Calculated properties

Compound  Symmetry  System  Method  Remark  Result
Si(100)-(2×1), with one H on each dimer atom  -  etch step (*Si)Si(OH)3 + HF(g) → *SiH + SiF(OH)3(g) (HF breaking the last Si-Si back bond; once the site has reacted with 2 H2O), 1.18 nm² cell  ωB97M-V//r²SCAN+rVV10 with a CCSD(T) cluster correction  not checked against measurements  ΔE_ads before reaction (negative if bound) -0.41 eV; reaction energy ΔE = E(separated products) − E(separated reactants) -1.53 eV; reaction energy from the separated reactants to the adsorbed products, before desorption -1.97 eV; E_des of the gaseous product 0.44 eV
SrTiO3 perovskite (1 Ga replacing Ti, 1 H interstitial, 8-f.u. cell)  -  lowest arrangement found, stress-free, space group Pm, pseudocubic axes a ≤ b ≤ c  LDA  not checked against measurements  lattice constant a 3.835 Å; unit-cell edge length b 3.864 Å; unit cell parameter c 3.886 Å; V/Z 57.58 Å3; average cation–anion–cation bond angle between linked octahedra 169.8 degrees; largest absolute difference between a cell angle and 90° 0.1 degrees
hydroxylated m-ZrO2(-111) surface (4.5 bridging OH/nm²)  -  ethanol adsorbed, 1.33 nm² cell  HSE06-D3(BJ)//r²SCAN+rVV10  not checked against measurements; includes a rearrangement of the surface  molecular adsorption energy (negative if bound) -1.44 eV
fluorine incorporated in place of oxygen in an amorphous In-Ga-O network (In-to-Ga ratio of 1 to 1)  -  at an O site originally bonded to Ga at 1.84 Å, In at 2.02 Å, In at 2.21 Å, Fermi level at the conduction band minimum, against ½F2 and ½O2  HSE06  a learned potential made the glass; not checked against measurements; one site in one model  E_form, charge state +1 -0.90 eV
gaseous butyrolactone  -  name: γ-butyrolactone  ωB97X-D3(BJ)  -  min. signed Hirshfeld charge on one O atom -0.28 e; maximum Hirshfeld atomic charge q_max(O) -0.13 e; Hirshfeld charge on the C atom not bonded to H 0.19 e; minimum Hirshfeld charge on a single CH2 group 0.03 e; max. signed Hirshfeld charge on one CH2 group 0.13 e
a-HfO2 slab with 6.7 surface OH per nm²  -  reaction MoO2Cl2 → MoO2Cl* + Cl* at a full inhibitor layer of 3-hexyne (bound by hexyne + H* → C6H11*; 2.5 per nm²), 1.19 nm² cell  HSE06-D3(BJ)//r²SCAN+rVV10  not checked against measurements; from a constrained structure, not a true saddle; one patch of a glass that a learned potential made; the true top may be higher  apparent barrier (transition state vs. separated reactants) -0.43 eV; shift of the transition-state energy by the inhibitor, inhibited less uninhibited surface, each at its best site 1.41 eV
amorphous phase of SiO2  -  one Cl2 molecule, at one cell's bottleneck, in a ring of 9 Si and 9 O atoms, centred 2.13 Å from the nearest atom of the undisturbed glass, closest contact Cl to O 2.70 Å  r²SCAN+rVV10  not checked against measurements; a learned potential made the glass  permeation activation energy E_P (maximum along the most favorable pathway through the glass, measured from the free gas) 1.37 eV; overall diffusion barrier along the optimal minimum-energy path (MEP) through the glass, referenced to the lowest-energy site 2.01 eV; ZPE correction to the permeation barrier 0.04 eV
amorphous InGaZnO4  -  Ga atom (bonded to 4 O; 3.91 Å from the defect) (the lower in shift of 2 such) at an O vacancy (charge 0; the missing O was bonded to 2 Ga and 1 Zn; nearest metals Ga at 1.6 Å, Ga at 1.6 Å, Zn at 2.0 Å, Zn at 3.8 Å and In at 3.8 Å)  r2SCAN  not checked against measurements; a learned potential made the glass; with the core hole its sign may differ  Ga 1s XPS binding energy shift (initial-state approximation) referenced to the mean of all Ga sites in the defect-free film 0.00 eV; initial-state ΔBE(Ga 1s) vs. the same atom without the defect 0.02 eV
2H-AlN  -  Al-site Mn (MnAl), neutral, 4 unpaired electrons, 1e20 defects/cm³, averaged over directions  PBEsol (partly with r²SCAN force constants) + T-matrix and Boltzmann transport  the same calculation in r2SCAN missed its lab check; leaves out scattering by the defect's spin or reorientation; sensitive to a small gap between the defect's levels  loss of lattice thermal conductivity (LTC) at 300 K 60 %; defect contribution to the thermal resistivity at 300 K 4.8 m K/kW
SiHF3(ads) → SiHF2(ads) + F(ads) on Si-terminated RhSi(011) (MnP type, axes b < a < c)  -  -  optB88-vdW//rev-vdW-DF2  not checked against measurements  reaction energy for separately adsorbed reactants and products -1.00 eV
clean Co(0001) compared with amorphous SiO2 with an OH density of 4.1 nm⁻²  -  initial uptake of Mo(C6H6)2 with no inhibitor, precursor at 10 Pa  transition-state theory on optB88-vdW//r²SCAN+rVV10 (no better than guessing on published processes)  r2SCAN+rVV10 missed its lab check on sticking probabilities; first steps on ideal surfaces, not a film's selectivity; one patch of a glass that a learned potential made; the limits are for a further step that takes 1 s or no time; the slab has a lower form; this approach missed its lab check on selectivity; uptake on Co(0001) may be too high; uptake on SiO2 may be too low  lower limit of log10 r_uptake(Co(0001)) − log10 r_uptake(SiO2) at 150 °C 0.0; lower limit of log10 r_uptake(Co(0001)) − log10 r_uptake(SiO2) at 250 °C 0.5; lower limit of log10 r_uptake(Co(0001)) − log10 r_uptake(SiO2) at 350 °C 1.0; upper limit of log10 of the uptake rate on Co(0001) over that on SiO2 at 150 °C 3.4; upper limit of log10 of the uptake rate on Co(0001) over that on SiO2 at 250 °C 6.2; upper limit of log10 of the uptake rate on Co(0001) over that on SiO2 at 350 °C 8.1
Al3Ta  I4/mmm, tetragonal  anti-site disordering, D022 structure, long-range order parameter 0.75, where 1 is ordered and 0 random, atoms at rest, averaged over directions  LDA + Kubo-Greenwood on PBEsol geometries  not checked against measurements; the host has few or slow carriers, so it may be off severalfold; spin-orbit coupling, which is left out, would probably raise it  electrical resistivity in the T → 0 limit 211 μΩ-cm
OSG network (SiCOH) of composition Si32C16O48H32 whose bridging units are 25% CH2  -  reaction Si-O + HBr → Si-Br + H-O of one molecule with one Si-O bond, at one 1.64 Å bond picked for a low transition state, with the attacked Si bonded to 3 O and 1 C, and the leaving O to 2 Si at an angle of 135° to the bond  r²SCAN on r²SCAN+rVV10 geometries  the same calculation in r2SCAN+rVV10 missed its lab check on reaction energies; the glass is a bond-switching model  energy of reaction from the separated gas molecule and glass, negative when energetically favored 0.64 eV
reaction RuClBr3(g) + e⁻ → RuBr3(g) + Cl⁻(g)  -  -  CCSD(T)//ωB97X-D3(BJ)  not checked against measurements; some of this molecule's thresholds have a large triples correction  thermodynamic threshold energy at 0 K -1.02 eV
the gas-phase dissociation AlBr3(C2H4) → AlBr2(C2H4) + Br  -  -  ωB97M-V//ωB97X-D3(BJ)  not checked against measurements  0 K bond dissociation energy 3.65 eV
the reaction Si(CH3)3(OC(CH3)(CHC(CH3)(O)))* → acac* + Si(CH3)3* on Ir(111)  -  acac: acetylacetonate  rev-vdW-DF2  this method missed its lab check  reaction barrier measured from the adsorbed reactant 1.27 eV; apparent activation barrier, referenced to the gas-phase reactant -0.94 eV
gaseous In(NCO)  -  name: (isocyanato)indium  binary-encounter-Bethe (BEB) theory on Hartree-Fock orbitals with an ωB97M-V threshold  not checked against measurements  σ_ion (total, electron impact, 10 eV) 0.0565 Å²; σ_ion (total, electron impact, 12 eV) 0.513 Å²; σ_ion (total, electron impact, 15 eV) 1.45 Å²; σ_ion (total, electron impact, 20 eV) 2.95 Å²; σ_ion (total, electron impact, 30 eV) 5.23 Å²; σ_ion (total, electron impact, 50 eV) 7.45 Å²
gas-phase bond fission of MoOCl yielding MoO + Cl  -  -  ωB97M-V//ωB97X-D3(BJ)  not checked against measurements  0 K bond dissociation energy 4.74 eV
cyclo[C(C)CCHCHCH]* ⟶ CHCHCHC(C)C* on NiSi(111) with mixed Ni/Si termination  -  -  harmonic transition-state theory on optB88-vdW//rev-vdW-DF2  the same calculation in rev-vdW-DF2 missed its lab check on barriers  300 °C reverse rate constant, log10(k/s⁻¹) 6.7
Fe on Mo's site beside an adatom of H in free-standing monolayer 2H-MoS2  -  -  dielectric-dependent range-separated hybrid r²SCAN  such values missed their lab check  (0/-1) defect level above the top of the valence band 1.79 eV; (0/-1) defect level below the bottom of the conduction band 0.96 eV; (0/-1) charge transition level relative to the vacuum level -4.87 eV; (-1/-2) defect level above the top of the valence band 3.10 eV; (-1/-2) defect level below the bottom of the conduction band -0.35 eV; (-1/-2) charge transition level relative to the vacuum level -3.56 eV
Ni3Si  Pm-3m  interstitial Ni  r2SCAN  not checked against measurements; uses lower magnetic states in which it wasn't relaxed  effective E_f of the defect in stoichiometric material at 300 °C 3.60 eV
N in place of one Si atom 0.7 Å below the Si/Ti-terminated TiSi(210) surface  -  axes b < c < a, N relaxes off the site  BEEF-vdW on rescaled rev-vdW-DF2 geometries  the same calculation in rev-vdW-DF2 missed its lab check on pure metals  E_form(N_Si) with respect to NH3(g) − 3/2 H2(g) and solid Si 1.36 eV; energy of segregation from the corresponding site 5.0 Å deep to this site (negative if favorable) -0.25 eV
Hf0.5Zr0.5O2 (polar orthorhombic Pca2₁) doped with Gd on 12.5% of the cation sublattice and charge-balanced by vacancies on 3.12% of O sites  -  (111) film at +2% biaxial strain, one quasi-random Hf14Zr14Gd4O62 cell  r2SCAN  not checked against measurements; the polar phase is strongly distorted; linear only in small fields  mean static dielectric constant at fixed strain 34.4; through-thickness static dielectric constant at fixed strain 33.6; long-axis (a) static dielectric constant, strain-clamped 23.5; b-axis static k value at fixed strain 31.9; clamped static relative permittivity along the polar axis c 47.7
the gas-phase reaction TaF4(NH2) → TaF4 + NH2  -  -  r²SCAN-D4//PBE0-D3(BJ)  not checked against measurements  reaction enthalpy for bond cleavage at 298 K 398.7 kJ mol⁻¹